According to DFT (r2SCAN), Sc6C2Bi3 in I4/mmm, #139 has a CIE 1976 lightness of 70, a color coordinate a* of 1, a b* of -4 and a C* of 4.
At the DFT (r2SCAN) level, Zr3Ag2 intermetallic in I4/mmm, #139 shows a CIE 1976 lightness of 80, a color coordinate a* of -2, a b* of 3 and a C* of 4.